Simulation summary

## In$_{3}$GaAs$_{4}$ in P-43m, uniaxially strained by +0.8% along [111]
vdW-DF-cx results
energy relative to the unstrained cell: 0.439 meV/atom
uniaxial stress, positive in tension: 0.671 GPa

## LiScCoH$_{5}$ in P4/nmm, +3% biaxial (001) strain at constant perpendicular cell length
PET-OMat-S (machine-learned potential) results
energy relative to the unstrained cell: 6.616 meV/atom
mean in-plane stress, positive in tension: 3.985 GPa

## Hf$_{3}$P$_{2}$S$_{3}$ in P-62m, -4.5% biaxial (0001) strain at constant perpendicular cell length
PET-MAD-S 1.6 (machine-learned potential) results
energy relative to the unstrained cell: 102.3 meV/atom
mean in-plane stress, positive in tension: -21.01 GPa

## Ga$_{8}$P$_{7}$As in F-43m, +2.25% (111) biaxial strain
PET-OMat-S (machine-learned potential) results
energy relative to the unstrained cell: 10.96 meV/atom
mean in-plane stress, positive in tension: 3.533 GPa

## In2GaAlAs4 in Pm, +1% biaxial strain in the (001) plane
SevenNet-0 (machine-learned potential) results
energy relative to the unstrained cell: 1.435 meV/atom
mean in-plane stress, positive in tension: 0.859 GPa

## AgCu2Sn in Fm-3m, +4.5% biaxial strain in the (111) plane
PET-MAD-S 1.6 (machine-learned potential) results
energy relative to the unstrained cell: 36.66 meV/atom
mean in-plane stress, positive in tension: 7.833 GPa

## W$_{2}$MoCrN$_{4}$ in P-3m1, uniaxially strained by -3% along [0001]
r2SCAN results
remark: doubtful
energy relative to the unstrained cell: 19.28 meV/atom
uniaxial stress, positive in tension: -21.70 GPa

## BaB$_{2}$ZrO$_{6}$ in R-3, -3% (0001) biaxial strain
PBEsol results
energy relative to the unstrained cell: 13.75 meV/atom
mean in-plane stress, positive in tension: -5.263 GPa

## Mn$_{4}$Ni$_{3}$Pd in Im-3m, +3% (111) biaxial strain
LDA results
remark: doubtful
energy relative to the unstrained cell: 23.71 meV/atom

## wurtzite gallium(III) nitride, +1.5% (11-20) biaxial strain
GFN1-xTB (tight binding) results
energy relative to the unstrained cell: 3.548 meV/atom
mean in-plane stress, positive in tension: 2.874 GPa

## MnFeNi$_{6}$ in P4/mmm, -0.75% (110) biaxial strain
MEAM (force field) results
energy relative to the unstrained cell: 1.316 meV/atom
mean in-plane stress, positive in tension: -2.516 GPa

## Cd$_{3}$Ga$_{2}$O$_{6}$ in R3m, uniaxially strained by +3% along [11-20]
PBE results
energy relative to the unstrained cell: 0.960 meV/atom
uniaxial stress, positive in tension: 0.709 GPa

## Ba$_{2}$ZrTiO$_{6}$ in P4/mmm, -1.5% (001) biaxial strain
MACE-MPA-0 (machine-learned potential) results
energy relative to the unstrained cell: 6.584 meV/atom
mean in-plane stress, positive in tension: -5.120 GPa

## Ti$_{4}$C$_{3}$ in R3m, uniaxially strained by -2% along [0001]
MEAM (force field) results
remark: doubtful: it relaxed to a cell whose proportions differ from the given one's by over 8%
energy relative to the unstrained cell: 4.629 meV/atom
uniaxial stress, positive in tension: -6.198 GPa

## Ge$_{2}$Si in P3m1, uniaxially strained by -1% along [11-20]
PET-OMAD-S (machine-learned potential) results
energy relative to the unstrained cell: 0.856 meV/atom
uniaxial stress, positive in tension: -1.242 GPa

## AlFeP₂S₆, 2D sheet, uniaxial Δa/a0 = +1.2%, with a the shortest lattice vector
PET-OMat-S (machine-learned potential) results
energy relative to the unstrained cell: 1.006 meV/atom
uniaxial stress, positive in tension: 0.893 N/m

## HfMoN2 in P-3m1, +1.6% biaxial strain in the (10-10) plane
PET-OMat-S (machine-learned potential) results
energy relative to the unstrained cell: 10.24 meV/atom
mean in-plane stress, positive in tension: 8.981 GPa

## YLiSi in P-62m, -1.2% (0001) biaxial strain
PET-OMat-S (machine-learned potential) results
energy relative to the unstrained cell: 1.763 meV/atom
mean in-plane stress, positive in tension: -1.209 GPa

## 2H-tin(IV) sulfide, uniaxial ε_[1-100] = +2%, ε$_{⊥}$ = 0
PBEsol+D3 results
energy relative to the unstrained cell: 3.565 meV/atom
uniaxial stress, positive in tension: 2.584 GPa

## InGaPSb in Pmm2, +1% (001) biaxial strain
r2SCAN results
energy relative to the unstrained cell: 1.476 meV/atom
mean in-plane stress, positive in tension: 0.908 GPa

## orthorhombic tridymite (silicon dioxide) in C222$_{1}$, uniaxially strained by +3% along [010]
non-SCC DFTB (tight binding) results
energy relative to the unstrained cell: 3.280 meV/atom
uniaxial stress, positive in tension: 2.731 GPa

## B1 scandium mononitride, uniaxial ε_[001] = +3%, ε$_{⊥}$ = 0
RPBE results
energy relative to the unstrained cell: 10.15 meV/atom
uniaxial stress, positive in tension: 8.724 GPa

## epsilon-silver vanadium oxide, uniaxially strained by +1.5% along [001]
PBE results
energy relative to the unstrained cell: 0.337 meV/atom
uniaxial stress, positive in tension: 0.733 GPa

## HfSnSi$_{2}$O$_{8}$ in I-4m2, -0.5% (001) biaxial strain
MACE-MPA-0 (machine-learned potential) results
energy relative to the unstrained cell: 0.589 meV/atom
mean in-plane stress, positive in tension: -1.742 GPa